Calculated properties

CO on tetragonal WSi$_2$(112) with Si termination | RPBE//rev-vdW-DF2 (remark: the same calculation in rev-vdW-DF2 missed its lab check) | adsorption energy ΔE$_{ads}$ (exothermic negative): -0.40 eV | formation energy w.r.t. CH$_4$(g) + H$_2$O(g) + H$_2$(g): 2.32 eV
the gas-phase dissociation PI2 → PI + I | B2GP-PLYP-D3(BJ)//ωB97X-D3(BJ) (remark: not checked against measurements) | BDE(0 K): 2.01 eV
4H-SiC, Ti-on-C substitution, 4H crystal, +2 charged defects at 1E20 cm^-3, Ti relaxes away from the C h-site, interstitial-like with an adjacent vacancy, no scattering by free electrons or holes | PBEsol (partly with r²SCAN force constants) + T-matrix and Boltzmann transport (remark: the same calculation in r2SCAN missed its lab check on dopants that give free carriers; from a small supercell, whose images affect the defect strongly) | mean rate of pure mass-difference scattering of phonons by defects at 2 THz: 0.15 ns⁻¹ | mean rate of pure mass-difference scattering of phonons by defects at 3 THz: 0.85 ns⁻¹ | mean rate of pure mass-difference scattering of phonons by defects at 4 THz: 3.4 ns⁻¹ | mean rate of pure mass-difference scattering of phonons by defects at 6 THz: 40 ns⁻¹ | mean rate of pure mass-difference scattering of phonons by defects at 8 THz: 86 ns⁻¹ | mean rate of pure mass-difference scattering of phonons by defects at 12 THz: 40 ns⁻¹
gas-phase oxidative addition Rh(EtCp)(CO) + SiH4 → RhH(EtCp)(SiH3)(CO) | ωB97X-D3(BJ) | ΔS of reaction at 1 bar and 298 K: -158.7 J/(mol K) | zero-point energy difference (products minus reactants): 12.5 kJ/mol
gaseous SnCl3(NH2)⁻, doublet, anion of: amidotrichlorotin | ωB97X-D3(BJ) | max. Hirshfeld spin on any one Cl atom: 0.19 | amido ligand spin population (Hirshfeld): 0.05
dissociation of adsorbed CHOH into COH* and H* on Si-terminated NiSi$_2$(111) | optB88-vdW//rev-vdW-DF2 (remark: not checked against measurements) | reaction energy E$_{rxn}$, non-interacting separate adsorbates: 0.59 eV
unsupported 7-cation-layer ZrO$_2$ (101) slab cleaved from the centrosymmetric orthorhombic Pbcn phase, bare slab, Miller indices for a 5.0 × 5.6 × 5.2 Å cell | r²SCAN+rVV10 (remark: not checked against measurements; the Pbcn crystal isn't quite a minimum) | effective CN in cation plane 1, counted from the surface of higher vacuum energy: 5.1 | effective CN in cation plane 2, counted from the surface of higher vacuum energy: 5.5 | effective CN in cation plane 3, counted from the surface of higher vacuum energy: 5.7 | effective CN in cation plane 4, counted from the surface of higher vacuum energy: 5.7 | effective CN in cation plane 5, counted from the surface of higher vacuum energy: 5.7 | effective CN in cation plane 6, counted from the surface of higher vacuum energy: 5.9
alpha-Al$_2$O$_3$ in R$\bar{3}$c, #167, Bi-on-Al substitution, charge +2, atom: O with 3 Al at 1.87 to 2.05 Å and 1 Bi at 2.01 Å, 2.0 Å from the defect | PBEsol ΔSCF on r²SCAN geometries (remark: such values missed their lab check) | O 1s core-level shift relative to the perfect crystal: 1.37 eV
gas-phase dissociative ionization e⁻ + CH2FCH=CH2 → allyl⁺ + F + 2 e⁻, parent molecule: 3-fluoropropene, allyl: allyl radical | ωB97M-V//ωB97X-D3(BJ) | thermochemical threshold E$_{th}$(0 K): 12.18 eV
(101) face of alpha-cristobalite SiO$_2$ carrying 4.9 hydroxyls per square nanometre as single silanols, N atom (in C8H20MoN3; bonded to 2 H and Mo; accepting an H bond from O) of the adsorbed product of the step O-Mo(NtBu)2(NMe2)* + NH3 → O-Mo(NtBu)2(NH2)* + HNMe2 (earlier: Mo(NtBu)2(NMe2)2 binds at O-H and loses NMe2 as HNMe2), adsorbed at a surface density of 0.61 × 10¹⁴ per cm² | r²SCAN ΔSCF on r²SCAN+rVV10 geometries (remark: its lab check passed, but had no case like this; the product may have lower forms) | N 1s XPS binding energy referred to the vacuum level of the surface before adsorption and calibrated to a single measured peak: 404.09 eV
the gas-phase dissociative electron attachment e⁻ + AlMe2(CH2tBu) → AlMe(CH2tBu)⁻ + CH3 | ωB97M-V//ωB97X-D3(BJ) (remark: not checked against measurements) | thermochemical threshold E$_{th}$(0 K): 2.60 eV
fcc Cu(111) / AlAu2-terminated P21/m AuAl(101) junction, from bottom to top, interface supercell of 11:2 surface cells, strain no more than 2.1%, close-packed rows 7° off those of the crystal before | RPBE (remark: the same calculation in r2SCAN missed its lab check; an idealized interface) | work of adhesion between lower copper and upper AuAl: 1.66 J/m2
Si, interstitial Cu, total magnetic moment 0 μB for q = +1 and 1 μB for q = 0 | HSE06 hybrid DFT (remark: depends on the cell's size; such values missed their lab check) | emission linewidth at 0 K for electron capture by the +1 charge state: 0.04 eV | emission FWHM at 0 K for hole capture in charge state 0: 0.04 eV
CoCp(CO)2 adsorbed on Ru(0001), with a full layer of H in fcc hollows, coverage 0.99 × 10¹⁴ cm⁻², molecular state | r²SCAN+rVV10 | min. nonbonded d(H···Ru), H in adsorbate, Ru in surface: 3.14 angstrom
ZnInGaO$_4$ in R3m, #160, interstitial F | DD-RSH-CAM (remark: a lower state may be missing; the host's gap may be too wide; this method missed its lab check) | ε(0/+) − E$_v$: 1.86 eV | donor ionization energy (0/+): 2.60 eV | acceptor ionization energy (-/0): 2.29 eV | E$_c$ − ε(-/0): 2.17 eV
amorphous In-Ga oxide (In:Ga = 1:1), In atom (bonded to 5 O; to 6 O without the defect; 3.05 Å from the defect) at an O vacancy holding one H (charge -1; as H on metal; the missing O was bonded to 3 In and 1 Ga; nearest metals Ga at 1.7 Å, In at 1.8 Å, In at 2.5 Å, Ga at 3.6 Å and Ga at 3.7 Å) | HSE06 on r²SCAN geometries (remark: such values missed their lab check, which had only other elements; a learned potential made the glass; metals trap two of the electrons, and in HSE06 such forms are almost never as stable as charge +1) | C_Q(¹¹⁵In): -186 MHz
Re at the Σ5 (210)[001] symmetric tilt grain boundary in bcc Mo, one solute atom per 0.89 nm² | r2SCAN meta-GGA (remark: only its sign was checked against measurements) | change in Griffith work of interfacial separation per solute atom (Rice-Wang, negative if embrittling), solute kept at the site where cleavage finds it: 0.30 eV | ΔW$_{sep}$ (solute at its as-cleaved surface site): 0.05 J/m2
O3 adsorbed on bare α-MoO3(010), coverage 0.77 per nm², intact | rev-vdW-DF2//r²SCAN+rVV10 | adsorbate binding energy E$_b$ (more negative = stronger binding): -0.16 eV
an extra O atom in amorphous Mo2C, in one cell, at the highest saddle of the easiest endless path, with nearby atoms Mo 2.01, Mo 2.09, Mo 2.11, Mo 2.25, C 2.29, Mo 2.48 Å away | r2SCAN meta-GGA (remark: a learned potential made the glass) | q$_{Bader}$(O): -1.18 e | approximate partial volume of O: 6.3 Å³ | largest displacement of any host atom (here C): 0.53 angstrom
O in place of one Ni atom in the top plane of the ferromagnetic Ni(111) surface, relaxed O position: off-site | BEEF-vdW on rescaled rev-vdW-DF2 geometries (remark: the same calculation in rev-vdW-DF2 missed its lab check on pure metals; metastable, as the impurity lies lower away from the site) | O-for-Ni replacement energy (reservoirs: gaseous H$_2$O minus H$_2$, ferromagnetic bulk Ni): 1.38 eV | segregation energy E$_{seg}$ with respect to the same type of site at a depth of 4.0 Å (negative if this site is favoured): -1.70 eV
amorphous SiOCN with 11 at.% H (Si$_{40}$O$_{40}$N$_{18}$C$_{10}$H$_{14}$ model), reaction Si-N + HCl → Si-Cl + H-N of one molecule with one Si-N bond, for one 1.75 Å bond chosen to give a low-energy product, with 2 O plus 2 N around the Si under attack and 3 Si around the leaving N, at 125° and 126° to the bond | r²SCAN on r²SCAN+rVV10 geometries (remark: barely checked against measurements; the glass is a bond-switching model; probably about 0.2 eV too low, to judge by coupled cluster on molecules; the highest of 2 saddles) | E(TS) − E(free molecule) − E(empty glass): 0.66 eV | E$_{TS}$ − E(lowest state of the molecule beside the bond): 0.91 eV
the gas-phase dissociative ionization e⁻ + In(OMe)3 → In(OMe)2⁺ + OCH3 + 2 e⁻ | CCSD(T)//ωB97X-D3(BJ) (remark: not checked against measurements) | thermochemical threshold E$_{th}$(0 K): 10.36 eV
gas-phase reaction Al(CH3CH(CH3)O)(CH3)2 + Si(NH2)(OSiH3)3 → Al(CH3)2(NH2) + Si(OSiH3)3(OCH(CH3)2), second reactant: a molecular model of an amino group on oxide; surface modeled: silicon oxynitride | r²SCAN-D4//ωB97X-D3(BJ) (remark: not checked against measurements) | ΔH$_{TS}$ (298 K, singlet, step 1 of 2, vs. separated reactants): -96.2 kJ/mol
dissociation of adsorbed CH$_3$CH$_2$CH$_2$CH$_2$ into CH$_3$CH$_2$CH$_2$CH* and H* on Si-terminated CoSi$_2$(111) | r²SCAN+rVV10//rev-vdW-DF2 (remark: not checked against measurements) | reaction energy E$_{rxn}$, non-interacting separate adsorbates: 0.12 eV
P_S defect in a free-standing 1T-HfS$_2$ monolayer | rev-vdW-DF2 | stable charge state at midgap Fermi level: -1 e
baddeleyite-type HfO$_2$, interstitial Ru, charge +1, spin 1/2, about Ci symmetry, nucleus: O with 4 Hf at 2.15 to 2.28 Å, 2.67 Å from the atom with the most spin, mean of 2 alike | PBEsol on HSE06 geometries (remark: the sign means little, as η is near 1) | ¹⁷O C$_Q$: 1.19 MHz
1T-SnS$_2$ monolayer, free-standing, with one top-side S point vacancy and one Co atom, at the highest point of the minimum-energy path through the sheet | r²SCAN+rVV10 | out-of-plane position relative to the sheet center plane: 0.53 angstrom | q$_{Bader}$(Co): 0.19 e | m$_{Hirshfeld}$(Co): 1.43 Bohr magnetons | spin moment of the whole cell (N↑ − N↓): 1 Bohr magnetons | nearest-neighbor Co–Sn distance: 2.42 angstrom | E$_{def}$ of the sheet: 0.94 eV
clean (110) surface of tungsten, reaction HfCpCl3 → Hf(C5H5)Cl2* + Cl* (HfCpCl3 = trichloro(cyclopentadienyl)hafnium) at a full inhibitor layer of acetylacetone (enol) (bound by Hacac → C5H7O2* + ½ H2; 2.7 per nm²), less one molecule per cell,, lateral cell area 1.48 nm², under 10 Pa of gas | transition-state theory on rev-vdW-DF2//r²SCAN+rVV10 (remark: not checked against measurements; with estimated vibrations) | activation energy for reaction out of the adsorbed state from the Arrhenius equation at 250 °C: 0.39 eV | log10 of the rate constant from the adsorbed state in s⁻¹ at 250 °C: 9.4 | log10(k_−1/s⁻¹) for the reverse step at 250 °C: 11.1 | log10 of the forward rate per site in s⁻¹ at 250 °C, ignoring the reverse reaction: 4.1
F-doped silicon oxide (SiOF) with 7 at.% F (amorphous Si$_{36}$F$_8$O$_{68}$ model), reaction Si-F + H2 → Si-H + HF of one molecule with one Si-F bond, one 1.58 Å bond chosen for a low-energy final state, first coordination shell 1 F + 3 O around the attacked Si and 1 Si around the leaving F | r²SCAN+rVV10 (remark: the glass is a bond-switching model) | ZPE correction to the energy of the reactant complex (relative to the isolated molecule and pristine glass): 0.10 eV | change in zero-point energy from the isolated gas molecule and empty glass to the transition state: 0.14 eV | ZPE correction to the reaction energy (relative to the free gas and the empty glass, by-product removed to the gas phase): 0.15 eV
0.25 ML O(fcc)/Ir(111)-(2×2), C atom (bonded to H, 2 C and Ru; one of 7 alike) of intact adsorbed Ru(EtCp)2, adsorbed at a surface density of 0.98 × 10¹⁴ per cm² | r²SCAN ΔSCF on r²SCAN+rVV10 geometries (remark: not checked against measurements; partly dissociated, with a bond stretched by over 18%) | initial-state part of the C 1s shift (relative to C bonded to H, 2 C and Ru in gaseous Ru(EtCp)2, 1.43, 1.43 and 2.18 Å from its heavy neighbours, after adding the adsorbate-free surface's work function): 2.22 eV
dissociative electron attachment to gas-phase ZrCl$_4$(C$_2$H$_4$) yielding ZrCl$_3$(C$_2$H$_4$)⁻ + Cl | ωB97M-V//ωB97X-D3(BJ) (remark: not checked against measurements) | thermochemical threshold E$_{th}$(0 K): 1.50 eV
monoclinic P21/c ZrO$_2$ with 6.25% Si substitution on the cation sublattice and 1.56% uncompensated vacancies on the O sublattice, zero pressure, one Zr$_{30}$Si$_2$O$_{63}$ SQS | r²SCAN+rVV10 (remark: not checked against measurements) | theoretical E$_g$ (counting any defect levels): 2.59 eV